Simulation summary

Calculations on the S_As-Vac_Ga associate in cubic gallium(III) arsenide (charge -1, spin 1/2, about Cs symmetry, nucleus: As with 4 Ga at 2.45 to 2.47 Å, 4.16 Å from the atom with the most spin, mean of 2 alike) with HSE06 (remark: the isotropic part lacks core polarization; in a test radical the isotropic part was over 25% off the all-electron value) yield an A_iso(⁷⁵As) of 8.90 MHz and a ⁷⁵As anisotropic hyperfine constant b (A∥ = a + 2b) of 9.93 MHz.